Computed values

r2SCAN+rVV10 run on bare, unpassivated (0001) surface of the α polymorph of Al₂O₃, surface O atom (bonded to 2 Al, and to C of the adsorbate; 0.4 Å above the adsorbate-free surface's top heavy atom) beside intact adsorbed dicobalt hexacarbonyl tert-butylacetylene, 0.73 nm⁻² coverage (remark: a bond of the surface opens) finished: shortest bond length O-Al = 1.85 Å, longest bond length O-Al = 2.08 Å, bond length O-C (to the adsorbate) = 1.36 Å